First-principles data

Formula, Space group, Functional, Result
Ni4RhSc5, "P4/mmm, no. 123", r2SCAN, plasma energy 5.29 eV; root-mean-square Fermi velocity 5.44 ×10⁵ m/s; λ × ρ_0 9.98 ×10⁻¹⁶ Ω m²; plasma frequency along the direction where it is lowest 5.27 eV; maximum plasma frequency 5.32 eV; best-axis ρλ 9.69 ×10⁻¹⁶ Ω m²
Au3Mg2Y3, "P6_3/mcm, no. 193", r2SCAN, principal component of the electric field gradient at the yttrium site -3.91 ×10²¹ V/m²; EFG asymmetry (Y) 0.22; principal component of the electric field gradient at the magnesium site 0.01 ×10²¹ V/m²
Ca2Ga2Rh5Sn, "P4/mbm, no. 127", r2SCAN, principal component of the electric field gradient at the calcium site 2.76 ×10²¹ V/m²; EFG asymmetry (Ca) 0.93; size of the Ca NMR quadrupolar coupling C_Q 2.72 MHz; highest zero-field quadrupole resonance frequency of the Ca nuclei 0.530 MHz; principal component of the electric field gradient at the gallium site 0.84 ×10²¹ V/m²; EFG asymmetry (Ga) 0.35
In3Pt2Sc2Ti, "Amm2, no. 38", r2SCAN, interband ε_2 at 3 eV 13; interband ε_2 at 5 eV 9.4
CsH6KO10STe, "P2_1/c, no. 14", r2SCAN, per-atom electron population of the occupied Cs(5p) states 6.0; band center ε_5p − E_VBM of occupied Cs states -5.51 eV; per-atom electron population of the occupied K(3p) states 6.0; band center ε_3p − E_VBM of occupied K states -10.79 eV; per-atom electron population of the occupied H(1s) states 0.3; band center ε_1s − E_VBM of occupied H states -6.31 eV
In5Ir3La2, "Cmc2_1, no. 36", r2SCAN, per-atom electron population of the occupied In(5s) states 1.1; E_F-referenced center of mass of the occupied In 5s partial DOS -5.79 eV; per-atom electron population of the occupied In(5p) states 1.9; E_F-referenced center of mass of the occupied In 5p partial DOS -3.06 eV
Pb4STe3, "P4/mmm, no. 123", r2SCAN+rVV10 shifted to the HSE06 gap, n(0) 4.52; electronic part of the relative permittivity (ε_el) 20.4; refractive index n (λ = 589 nm) 6.91; birefringence in the long-wavelength limit 0.046; Δn at 589 nm 0.016; energy at which direct absorption first reaches 1 per micrometre 1.09 eV
MnN3NaPa, "C2/m, no. 12", r2SCAN, E_above_hull 61 meV/atom; E_coh 5.27 eV/atom; theoretical density 7.33 g/cm^3; DFT+SOC formation energy -1.105 eV/atom
Ti4GaAl5, P4/m, r2SCAN, mean atomic volume 15.8 Å3/atom
Ti2NiRh2CuAl2, P-4m2, r2SCAN, elastic constant C11 301 GPa; elastic constant C12 92.2 GPa; elastic constant C13 163 GPa; elastic constant C33 231 GPa; elastic constant C44 108 GPa; elastic constant C66 36.4 GPa
At2Ca2Cl5Cs3, "I4/mmm, no. 139", r2SCAN shifted to the HSE06 gap + spin-orbit coupling, n(0) 1.79; electronic part of the relative permittivity (ε_el) 3.20; refractive index n (λ = 589 nm) 1.83; birefringence in the long-wavelength limit 0.028; Δn at 589 nm 0.034; Abbe number (ν_d) 24
HfSnTi, "P6_3/mmc, no. 194", r2SCAN, formation energy from the elements -0.38 eV/atom